Simulation summary

- Ba3LaAs2 (Immm): MACE-MPA-0 (machine-learned potential) cell volume per atom 36 A^3/atom
- ordered Si2.5Ge0.5N4 (Pm), +4.5% biaxial strain in the (001) plane: HSE06@PBE calculated band gap 4.6 eV
- ZnSnO2 (zinc tin oxide) (P4mm): PBE+D3(BJ) cell volume per atom 17 A^3/atom
- Pt-Ru compound Pt2Ru3 (I4/mmm), +1.6% biaxial strain in the (001) plane, other dimensions held: PBE density of states within about 0.2 eV of the Fermi energy 1.221 states/eV per atom, strain energy 14.15 meV/atom, mean in-plane stress σ∥ (positive = tensile) 9.499 GPa